Task: estimate the r2SCAN+rVV10 result for CaAs2I8 (P-1).
Answer: volume 39.1 Å³/atom

Task: estimate the r2SCAN+U result for CuFeP₂O₈ (P1).
Answer: volume 11.8 Å³/atom

Task: estimate the r2SCAN+U result for La4Mn3TiO12 (P-1).
Answer: volume 12.5 Å³/atom

Q: What does r²SCAN give for Ca₃C₃Se (Cmmm)?
A: The volume is 21.0 Å³/atom.

Task: estimate the r²SCAN result for CuLaGe (P6₃/mmc).
Answer: volume 22.0 Å³/atom

Q: What does r2SCAN+rVV10 give for MnHg₄Te₅ (I-4)?
A: The volume is 33.9 Å³/atom.

Task: estimate the r2SCAN+U result for Co₂O₃ (R-3c).
Answer: volume 8.5 Å³/atom

Q: What does r²SCAN give for GaInCa (P-6m2)?
A: The volume is 24.0 Å³/atom.